DFT results

1. AlCuTe4Zn2 [I-42m]: AMSET without the carriers' screening of phonons (r²SCAN's bands fitted to HSE06's, with spin-orbit coupling) fraction of hole scattering due to polar phonons in the pure crystal at 900 K 92 %, p-type power factor anisotropy at 900 K (AMSET, best-axis peak over worst-axis value at the same doping) 1.1, p-type PF_max (AMSET, best axis, 900 K) 23.5 μW/(cm K²), p-type conductivity at p = 10¹⁹ cm⁻³ and 900 K (AMSET) 40 S/cm, hole drift mobility μ computed using AMSET at a carrier density of 10¹⁹ cm⁻³ and 900 K 25 cm² V⁻¹ s⁻¹
2. Cd2Cl7Na3 [Cmc2_1]: AMSET without the carriers' screening of phonons (r²SCAN's bands fitted to HSE06's, with spin-orbit coupling) fraction of hole scattering due to polar phonons in the pure crystal at 900 K 99 %, p-type power factor anisotropy at 900 K (AMSET, best-axis peak over worst-axis value at the same doping) 5.1, p-type PF_max (AMSET, best axis, 900 K) 0.6 μW/(cm K²), p-type conductivity at p = 10¹⁹ cm⁻³ and 900 K (AMSET) 0.00 S/cm, hole drift mobility μ computed using AMSET at a carrier density of 10¹⁹ cm⁻³ and 900 K 0.0 cm² V⁻¹ s⁻¹
3. Al2BeN4Si [I-42m]: AMSET without the carriers' screening of phonons (r²SCAN's bands fitted to HSE06's, with spin-orbit coupling) fraction of hole scattering due to polar phonons in the pure crystal at 900 K 87 %, p-type power factor anisotropy at 900 K (AMSET, best-axis peak over worst-axis value at the same doping) 1.0, p-type PF_max (AMSET, best axis, 900 K) 18.8 μW/(cm K²), p-type conductivity at p = 10¹⁹ cm⁻³ and 900 K (AMSET) 4 S/cm, hole drift mobility μ computed using AMSET at a carrier density of 10¹⁹ cm⁻³ and 900 K 3 cm² V⁻¹ s⁻¹
4. caesium telluride (Cs2Te) [Pnma]: AMSET without the carriers' screening of phonons (r²SCAN's bands fitted to HSE06's, with spin-orbit coupling) fraction of hole scattering due to polar phonons in the pure crystal at 900 K 96 %, p-type power factor anisotropy at 900 K (AMSET, best-axis peak over worst-axis value at the same doping) 2.1, p-type PF_max (AMSET, best axis, 900 K) 0.3 μW/(cm K²), p-type conductivity at p = 10¹⁹ cm⁻³ and 900 K (AMSET) 0.00 S/cm, hole drift mobility μ computed using AMSET at a carrier density of 10¹⁹ cm⁻³ and 900 K 0.0 cm² V⁻¹ s⁻¹